Calculated properties

[MGGAC] LuInCl2Br4 in #5: hole effective mass (harmonic mean over directions) = 1.683 m_0
[r2SCAN+D3(BJ)] C4H7BrINS2 in Cc, -4.5% uniaxial strain along [100]: hole effective mass (harmonic mean over directions) = 2.063 m_0
[EV93] C16H6S6 in #15, pressure: 1.5 GPa: hole effective mass (harmonic mean over directions) = 1.265 m_0
[optB86b-vdW] Mg4CdZnS6 in P2/m: hole effective mass (harmonic mean over directions) = 0.774 m_0
[SCAN] TiS2 in P63mc (remark: doubtful: the gap is so narrow that the bands may be inverted): hole effective mass (harmonic mean over directions) = 0.226 m_0
[HSE06] KClF6 in R-3m, +0.8% biaxial strain in the (11-20) plane (remark: doubtful): hole effective mass (harmonic mean over directions) = 4.410 m_0
[PBEsol] GaBN2 in #156, biaxially strained by +2% in the (0001) plane, cell otherwise fixed: hole effective mass (harmonic mean over directions) = 0.682 m_0, strain energy = 11.16 meV/atom, avg. in-plane stress (+ = tension) = 10.27 GPa
[HSE06] ilmenite-type zinc metasilicate in #148, +3.6% axial strain along [0001] at fixed cross-section (remark: doubtful): hole effective mass (harmonic mean over directions) = 1.773 m_0
[LDA] KNaMnH6 in #129 (remark: doubtful): hole effective mass (harmonic mean over directions) = 2.126 m_0
[r2SCAN] SrPtH4 in #71, +3.38% shear, axes [001] and [100]: hole effective mass (harmonic mean over directions) = 0.490 m_0, strain energy = 0.583 meV/atom, shearing stress = 0.449 GPa
[r2SCAN] CdMg7S5Se3 in #156: hole effective mass (harmonic mean over directions) = 0.744 m_0
[SCAN] cesium tetrafluoroantimonate(III) in #5, in the CsAsF4 lattice (remark: doubtful): hole effective mass (harmonic mean over directions) = 3.881 m_0
[LAK] barium titanate in #156: hole effective mass (harmonic mean over directions) = 3.378 m_0
[GLLB-SC] Mg2CdS2Te in #36 (remark: doubtful): hole effective mass (harmonic mean over directions) = 2.233 m_0
[LDA] K7AgO4 in #44 (remark: doubtful): hole effective mass (harmonic mean over directions) = 3.772 m_0
[PBEsol] Au2ZnSiSe4 in #31 (remark: doubtful): hole effective mass (harmonic mean over directions) = 0.600 m_0
[rev-vdW-DF2] SnAsSe in #52: hole effective mass (harmonic mean over directions) = 0.516 m_0
[HSE06+D3(BJ)] C3H6N8 in #2, biaxially strained by +2% in the (001) plane, cell otherwise fixed (remark: doubtful): hole effective mass (harmonic mean over directions) = 3.029 m_0
[vdW-DF-C09] PdPbS2Te in #12 (remark: doubtful: the gap is so narrow that the bands may be inverted): hole effective mass (harmonic mean over directions) = 0.924 m_0
[TASK] Li2Nb2Se3S in P3m1: hole effective mass (harmonic mean over directions) = 0.596 m_0
[optB88-vdW] C7H5Br2NO2 in #2, -3% strain applied along the [001] axis: hole effective mass (harmonic mean over directions) = 2.954 m_0
[LDA] C4H10N2S4 in #14, +4.5% shear, axes [010] and [001]: hole effective mass (harmonic mean over directions) = 1.321 m_0
[r2SCAN] Y4Ti3O12 in #148: hole effective mass (harmonic mean over directions) = 1.055 m_0
[HSE06] CdSiN2 in I-42d, +1.2% biaxial strain in the (001) plane (remark: doubtful): hole effective mass (harmonic mean over directions) = 0.996 m_0